DFT results

We ran transition-state theory on optB88-vdW//r2SCAN+rVV10 on the reaction Ru(chd)(CO)3 → C9H7O3Ru* + H* (by C-H scission; Ru(chd)(CO)3 = tricarbonyl(1,3-cyclohexadiene)ruthenium) at a full inhibitor layer of acetic acid (bound by AcOH → C2H3O2* + ½ H2; 7.6 per nm²), less one molecule per cell, on bare Ru(0001) (1.57 nm² cell, gas at 10 Pa) (remark: not checked against measurements; a product has no bond to the surface, and might desorb; with estimated vibrations) and found that its base-10 logarithm of the reverse rate coefficient in s⁻¹ at 250 °C is 3.2.

When the reaction OH* + Si(nBu)(OH)3 → C4H11O3Si* + H2O (Si(nBu)(OH)3 = butyltrihydroxysilane) on amorphous SiO2 surface with an OH density of 4.1 nm⁻² (1.45 nm² supercell, gas pressure 10 Pa) is calculated with transition-state theory on ωB97M-V//r2SCAN+rVV10 (remark: r2SCAN+rVV10 missed its lab check on sticking probabilities; one patch of a glass that a learned potential made; the reference surface relaxed to a lower form; the slab has a lower form; with estimated vibrations), the base-10 logarithm of the reverse rate coefficient in s⁻¹ at 250 °C is 4.1 and the log10 of the reaction probability at 250 °C is -7.9.

We ran transition-state theory on r2SCAN+rVV10 on the reaction Hf(MeCp)2Me(OMe) → Hf(MeCp)2(OMe)* + Me* (Hf(MeCp)2Me(OMe) = methoxo(methyl)bis(methylcyclopentadienyl)hafnium) at a full inhibitor layer of butylphosphonic acid (bound by BuPO3H2 → PC4H10O3* + ½ H2; 5.4 per nm²) on bare Cu(111) (1.48 nm² cell, gas at 10 Pa) (remark: not checked against measurements; a product has no bond to the surface, and might desorb; a surface atom is drawn up, over an unknown barrier; from a constrained structure, not a true saddle; the inhibitors move aside, over an unknown barrier; the top may be a constrained point on the way into the layer; with estimated vibrations) and found that its base-10 logarithm of the reverse rate coefficient in s⁻¹ at 250 °C is 8.7.

We ran transition-state theory on optB88-vdW//r2SCAN+rVV10 on the reaction N-H* + SiMe2Cl2 → N-SiMe2Cl* + HCl (SiMe2Cl2 = dichlorodimethylsilane) on a-Si3N4 with an areal density of 4.3 per nm² for NH2 and 4.3 per nm² for NH (1.16 nm² supercell, gas pressure 10 Pa) (remark: r2SCAN+rVV10 missed its lab check on sticking probabilities; its edge-sharing tetrahedra may be unusually reactive; one patch of a glass that a learned potential made; other bonds change too; the adsorbed by-product has given its proton to another atom; the slab has a lower form) and found that its base-10 logarithm of the reverse rate coefficient in s⁻¹ at 250 °C is 0.1.

When the reaction [C4H9O3P]H* + MoCl5 → [C4H9O3P]MoCl4* + HCl at a full inhibitor layer of butylphosphonic acid (bound by BuPO3H2 → PC4H10O3* + ½ H2; 5.6 per nm²), less one molecule per cell, on bare TiN(100) slab (1.78 nm² supercell, gas pressure 10 Pa) is calculated with transition-state theory on rev-vdW-DF2//r2SCAN+rVV10 (remark: not checked against measurements; an unconfirmed saddle; each molecule is taken to wait as the bound ion; other bonds change too; with estimated vibrations), the base-10 logarithm of the reverse rate coefficient in s⁻¹ at 400 °C is 11.9.

We ran transition-state theory on r2SCAN+rVV10 on the reaction O-H* + MoCl5 → O-MoCl4* + HCl at a full inhibitor layer of acetic acid (bound by AcOH + OH* → C2H3O2* + H2O; 5.4 per nm²) on amorphous Al2O3 surface with an OH density of 7.2 nm⁻² (1.11 nm² supercell, gas pressure 10 Pa) (remark: not checked against measurements; a higher saddle may lie on the way; a product has no bond to the surface, and might desorb; a surface atom is drawn up, over an unknown barrier; an unconfirmed saddle; one patch of a glass that a learned potential made; other bonds change too; the reference layer relaxed to a lower form; the slab has a lower form; with estimated vibrations) and found that its base-10 logarithm of the reverse rate coefficient in s⁻¹ at 400 °C is 5.2.

We ran transition-state theory on ωB97M-V//r2SCAN+rVV10 on the reaction O-H* + Hf(NEtMe)4 → O-Hf(NEtMe)3* + HNEtMe (Hf(NEtMe)4 = tetrakis(ethylmethylamido)hafnium) at a full inhibitor layer of acetylacetone (enol) (bound by Hacac + OH* → C5H7O2* + H2O; 3.3 per nm²) on amorphous HfO2 surface with an OH density of 6.7 nm⁻² (1.19 nm² supercell, gas pressure 10 Pa) (remark: not checked against measurements; a surface atom is drawn up, over an unknown barrier; an unconfirmed saddle; one patch of a glass that a learned potential made; with estimated vibrations) and found that its base-10 logarithm of the reverse rate coefficient in s⁻¹ at 250 °C is 4.5 and its log10 of the reaction probability at 250 °C is -21.7.

We ran transition-state theory on optB88-vdW//r2SCAN+rVV10 on the reaction O-H* + Hf(MeCp)2Me(OMe) → O-Hf(MeCp)2(OMe)* + CH4 (Hf(MeCp)2Me(OMe) = methoxo(methyl)bis(methylcyclopentadienyl)hafnium) on amorphous Ta2O5 with 4.7 OH per nm² (1.27 nm² cell, gas at 10 Pa) (remark: r2SCAN+rVV10 missed its lab check on sticking probabilities; one patch of a glass that a learned potential made; the slab has a lower form) and found that its base-10 logarithm of the reverse rate coefficient in s⁻¹ at 250 °C is -8.1 and its log10 of the reaction probability at 250 °C is 0.0.

When the reaction C2H5S* → C2H5* + S* at a full inhibitor layer of ethanethiol (bound by EtSH → C2H5S* + ½ H2; 5.9 per nm²) on Mo(110) (clean surface) (surface cell area 1.54 nm²) is calculated with transition-state theory on optB88-vdW//r2SCAN+rVV10 (remark: r2SCAN+rVV10 missed its lab check on layers' densities and losses; the products may lie far above their lowest places), the base-10 logarithm of the reverse rate coefficient in s⁻¹ at 250 °C is 9.2.

We ran transition-state theory on HSE06-D3(BJ)//r2SCAN+rVV10 on the reaction [C4H9S]* + MoCl5 → Cl* + [C4H9S]MoCl4 at a full inhibitor layer of butanethiol (bound by BuSH + OH* → C4H9S* + H2O; 2.7 per nm²), less one molecule per cell, on amorphous TiO2 surface with an OH density of 4.1 nm⁻² (1.46 nm² supercell, gas pressure 10 Pa) (remark: not checked against measurements; from a constrained structure, not a true saddle; in the adsorbed product the ligand only bridges to the surface; one patch of a glass that a learned potential made; the products lie above the transition state; with estimated vibrations) and found that its base-10 logarithm of the reverse rate coefficient in s⁻¹ at 400 °C is 12.7.

We ran transition-state theory on rev-vdW-DF2//r2SCAN+rVV10 on the reaction MoCl5 → MoCl4* + Cl* at a full inhibitor layer of (dimethylamino)trimethylsilane (bound by SiMe3(NMe2) → SiC5H14N* + ½ H2; 0.9 per nm²) on bare NiSi(010), in the setting Pnma, whose b is the shortest axis (1.13 nm² cell, gas at 10 Pa) (remark: not checked against measurements; an unconfirmed saddle; other bonds change too; the slab has a lower form; with estimated vibrations) and found that its base-10 logarithm of the reverse rate coefficient in s⁻¹ at 400 °C is 10.8.

When the reaction HfCp(NMe2)3 → C11H22HfN3* + H* (by C-H scission; HfCp(NMe2)3 = (cyclopentadienyl)tris(dimethylamido)hafnium) at a full inhibitor layer of ethanethiol (bound by EtSH → C2H5S* + ½ H2; 6.1 per nm²), less one molecule per cell, on W(110) (clean surface) (1.48 nm² supercell, gas pressure 10 Pa) is calculated with transition-state theory on r2SCAN+rVV10 (remark: not checked against measurements; a product has no bond to the surface, and might desorb; with estimated vibrations), the base-10 logarithm of the reverse rate coefficient in s⁻¹ at 250 °C is 9.1.

When the reaction O-H* + RuO4 → O-RuO3(OH)* on OH-terminated disordered RuO2 layer on Ru(0001) at 3.8 OH/nm², modelling native ruthenium oxide (1.57 nm² supercell, gas pressure 10 Pa) is calculated with transition-state theory on r2SCAN+rVV10 (remark: this method missed its lab check on sticking probabilities; its electronic state is in doubt; one patch of a glass that a learned potential made; other bonds change too), the base-10 logarithm of the reverse rate coefficient in s⁻¹ at 250 °C is 2.5.

When the reaction O-H* + SiMe3(NMe2) → O-SiMe3* + HNMe2 (SiMe3(NMe2) = (dimethylamino)trimethylsilane) on hydroxylated monoclinic ZrO2(-111), with 4.5 bridging OH per nm² (1.33 nm² cell, gas at 10 Pa) is calculated with transition-state theory on optB88-vdW//r2SCAN+rVV10 (remark: r2SCAN+rVV10 missed its lab check on sticking probabilities), the base-10 logarithm of the reverse rate coefficient in s⁻¹ at 250 °C is -1.5 and the log10 of the reaction probability at 250 °C is -5.0.

When the reaction Hf(NMe2)4 → C8H23HfN4* + H* (by C-H scission; Hf(NMe2)4 = tetrakis(dimethylamido)hafnium) at a full inhibitor layer of butanal (bound by butanal → C4H7O* + H*; 3.8 per nm²) on bare TiSi2 (C54) (001) (1.57 nm² supercell, gas pressure 10 Pa) is calculated with transition-state theory on optB88-vdW//r2SCAN+rVV10 (remark: not checked against measurements; a product has no bond to the surface, and might desorb; an unconfirmed saddle; the inhibitors move aside, over an unknown barrier; the slab has a lower form; with estimated vibrations), the base-10 logarithm of the reverse rate coefficient in s⁻¹ at 250 °C is 11.5.

When the reaction O-H* + Ru(chd)(CO)3 → O-Ru(CO)3(chd·H)* (Ru(chd)(CO)3 = tricarbonyl(1,3-cyclohexadiene)ruthenium) on amorphous MoO3 surface bearing 4.1 OH groups per square nanometer, a model of the native oxide on Mo metal (1.46 nm² supercell, gas pressure 10 Pa) is calculated with transition-state theory on rev-vdW-DF2//r2SCAN+rVV10 (remark: this method missed its lab check on sticking probabilities; one patch of a glass that a learned potential made; with estimated vibrations), the base-10 logarithm of the reverse rate coefficient in s⁻¹ at 250 °C is 3.9.